| Formula | Space group | System | Theory | Result |
|---|---|---|---|---|
| half-Heusler FeTaSb | - | - | AMSET without the carriers' screening of phonons (r²SCAN's bands fitted to HSE06's, with spin-orbit coupling) | hole mobility at 600 K (AMSET) 23 cm² V⁻¹ s⁻¹; (S²σ)_max for hole doping (AMSET, T = 600 K) 82.6 μW/(cm K²); AMSET-predicted Seebeck coefficient α at nh = 10¹⁹ cm⁻³ and T = 600 K 540 μV K⁻¹; peak p-type ZT at 600 K with an assumed lattice thermal conductivity 1.88; AMSET hole mobility along the second-best axis at 600 K 23 cm² V⁻¹ s⁻¹; polar optical phonon scattering rate of holes in the pure crystal at 600 K 70.9 per ps |
| K2Ni3Se4 | Fddd | - | AMSET without the carriers' screening of phonons (r²SCAN's bands fitted to HSE06's, with spin-orbit coupling) | hole mobility at 600 K (AMSET) 9 cm² V⁻¹ s⁻¹; (S²σ)_max for hole doping (AMSET, T = 600 K) 13.2 μW/(cm K²); AMSET-predicted Seebeck coefficient α at nh = 10¹⁹ cm⁻³ and T = 600 K 483 μV K⁻¹; peak p-type ZT at 600 K with an assumed lattice thermal conductivity 0.59; AMSET hole mobility along the second-best axis at 600 K 13 cm² V⁻¹ s⁻¹; polar optical phonon scattering rate of holes in the pure crystal at 600 K 202.7 per ps |
| GaInCu2Te4 | I-4, tetragonal | - | AMSET without the carriers' screening of phonons (r²SCAN's bands fitted to HSE06's, with spin-orbit coupling) | hole mobility at 600 K (AMSET) 97 cm² V⁻¹ s⁻¹; (S²σ)_max for hole doping (AMSET, T = 600 K) 27.2 μW/(cm K²); AMSET-predicted Seebeck coefficient α at nh = 10¹⁹ cm⁻³ and T = 600 K 348 μV K⁻¹; peak p-type ZT at 600 K with an assumed lattice thermal conductivity 0.93; AMSET hole mobility along the second-best axis at 600 K 93 cm² V⁻¹ s⁻¹; polar optical phonon scattering rate of holes in the pure crystal at 600 K 35.5 per ps |
| zinc-blende beryllium polonide | - | temperature: 600, bands: hse06, carriers: holes, doping: 19 | AMSET without the carriers' screening of phonons (r²SCAN's bands fitted to HSE06's, without spin-orbit coupling) | hole mobility at 600 K (AMSET) 112 cm² V⁻¹ s⁻¹; AMSET hole mobility along the second-best axis at 600 K 112 cm² V⁻¹ s⁻¹; relative contribution of polar optical phonons to hole scattering in the pure crystal at 600 K 71 %; polar optical phonon scattering rate of holes in the pure crystal at 600 K 30.2 per ps; AMSET carrier mobility at a p-type doping level of 10¹⁹ cm⁻³ and T = 600 K 62 cm² V⁻¹ s⁻¹; hole conductivity σp from AMSET (10¹⁹ holes/cm³, 600 K) 100 S/cm |
| RuTeSe | P213, cubic | temperature: 600, carriers: holes, doping: 19 | AMSET, without screening, in r²SCAN with spin-orbit coupling | hole mobility at 600 K (AMSET) 7 cm² V⁻¹ s⁻¹; AMSET-predicted Seebeck coefficient α at nh = 10¹⁹ cm⁻³ and T = 600 K 657 μV K⁻¹ |
| Ag3K2RbAs2 | R-3m, rhombohedral | temperature: 600, bands: hse06, carriers: holes, doping: 19 | AMSET without the carriers' screening of phonons (r²SCAN's bands fitted to HSE06's, without spin-orbit coupling) | hole mobility at 600 K (AMSET) 8 cm² V⁻¹ s⁻¹; AMSET hole mobility along the second-best axis at 600 K 9 cm² V⁻¹ s⁻¹; relative contribution of polar optical phonons to hole scattering in the pure crystal at 600 K 95 %; polar optical phonon scattering rate of holes in the pure crystal at 600 K 242.6 per ps; AMSET carrier mobility at a p-type doping level of 10¹⁹ cm⁻³ and T = 600 K 7 cm² V⁻¹ s⁻¹; hole conductivity σp from AMSET (10¹⁹ holes/cm³, 600 K) 11 S/cm |
| Mg2BN2Br | C2/c, monoclinic | - | AMSET without the carriers' screening of phonons (r²SCAN's bands fitted to HSE06's, with spin-orbit coupling) | hole mobility at 600 K (AMSET) 1 cm² V⁻¹ s⁻¹; (S²σ)_max for hole doping (AMSET, T = 600 K) 1.9 μW/(cm K²); AMSET-predicted Seebeck coefficient α at nh = 10¹⁹ cm⁻³ and T = 600 K 524 μV K⁻¹; peak p-type ZT at 600 K with an assumed lattice thermal conductivity 0.11; AMSET hole mobility along the second-best axis at 600 K 1 cm² V⁻¹ s⁻¹; polar optical phonon scattering rate of holes in the pure crystal at 600 K 1000.9 per ps |
| Sr-åkermanite (Sr2MgSi2O7) | P-421m | - | AMSET without the carriers' screening of phonons (r²SCAN's bands fitted to HSE06's, with spin-orbit coupling) | hole mobility at 600 K (AMSET) 0.0 cm² V⁻¹ s⁻¹; (S²σ)_max for hole doping (AMSET, T = 600 K) 1.4 μW/(cm K²); AMSET-predicted Seebeck coefficient α at nh = 10¹⁹ cm⁻³ and T = 600 K 595 μV K⁻¹; peak p-type ZT at 600 K with an assumed lattice thermal conductivity 0.08; AMSET hole mobility along the second-best axis at 600 K 0.0 cm² V⁻¹ s⁻¹; polar optical phonon scattering rate of holes in the pure crystal at 600 K 1272.7 per ps |
| chalcopyrite magnesium silicon phosphide | - | - | AMSET without the carriers' screening of phonons (r²SCAN's bands fitted to HSE06's, with spin-orbit coupling) | hole mobility at 600 K (AMSET) 30 cm² V⁻¹ s⁻¹; (S²σ)_max for hole doping (AMSET, T = 600 K) 19.5 μW/(cm K²); AMSET-predicted Seebeck coefficient α at nh = 10¹⁹ cm⁻³ and T = 600 K 397 μV K⁻¹; peak p-type ZT at 600 K with an assumed lattice thermal conductivity 0.61; AMSET hole mobility along the second-best axis at 600 K 27 cm² V⁻¹ s⁻¹; polar optical phonon scattering rate of holes in the pure crystal at 600 K 67.5 per ps |
| PdNa2O2 | Immm, orthorhombic | - | AMSET without the carriers' screening of phonons (r²SCAN's bands fitted to HSE06's, with spin-orbit coupling) | hole mobility at 600 K (AMSET) 1 cm² V⁻¹ s⁻¹; (S²σ)_max for hole doping (AMSET, T = 600 K) 5.6 μW/(cm K²); AMSET-predicted Seebeck coefficient α at nh = 10¹⁹ cm⁻³ and T = 600 K 606 μV K⁻¹; peak p-type ZT at 600 K with an assumed lattice thermal conductivity 0.30; AMSET hole mobility along the second-best axis at 600 K 0.0 cm² V⁻¹ s⁻¹; polar optical phonon scattering rate of holes in the pure crystal at 600 K 625.4 per ps |
| NaZn2GaTe4 | I-42m | - | AMSET without the carriers' screening of phonons (r²SCAN's bands fitted to HSE06's, with spin-orbit coupling) | hole mobility at 600 K (AMSET) 16 cm² V⁻¹ s⁻¹; (S²σ)_max for hole doping (AMSET, T = 600 K) 10.4 μW/(cm K²); AMSET-predicted Seebeck coefficient α at nh = 10¹⁹ cm⁻³ and T = 600 K 400 μV K⁻¹; peak p-type ZT at 600 K with an assumed lattice thermal conductivity 0.46; AMSET hole mobility along the second-best axis at 600 K 16 cm² V⁻¹ s⁻¹; polar optical phonon scattering rate of holes in the pure crystal at 600 K 136.0 per ps |
| Al2BeS4 | I-4, tetragonal | temperature: 600, bands: hse06, carriers: holes, doping: 19 | AMSET without the carriers' screening of phonons (r²SCAN's bands fitted to HSE06's, with spin-orbit coupling) | hole mobility at 600 K (AMSET) 4 cm² V⁻¹ s⁻¹; AMSET hole mobility along the second-best axis at 600 K 5 cm² V⁻¹ s⁻¹; relative contribution of polar optical phonons to hole scattering in the pure crystal at 600 K 81 %; polar optical phonon scattering rate of holes in the pure crystal at 600 K 218.4 per ps; AMSET carrier mobility at a p-type doping level of 10¹⁹ cm⁻³ and T = 600 K 3 cm² V⁻¹ s⁻¹; hole conductivity σp from AMSET (10¹⁹ holes/cm³, 600 K) 5 S/cm |